DFT results

Within r²SCAN+rVV10, HfRu (110) [Pm-3m]/ZnS (110) [F-43m] (remark: this method failed a lab check: work of separation) is found to have a work of separation of 2.19 J/m². Within r²SCAN+rVV10, Lu₂Ti₂O₇ (110) [Fd-3m]/InP (110) [F-43m] is found to have a work of separation of 0.429 J/m², a shortest distance across of 1.64 Å and an interface dipole of -0.746 eV.